First-principles data

Li3CuTe2 (P-4m2) was studied in r2SCAN+rVV10, where its total magnetic moment per atom equals 0.00 Bohr magnetons per atom.
Within r2SCAN+rVV10, Hf$_3$P$_2$S$_3$ (P3m1) is found to have a V/N of 20.4 A^3/atom.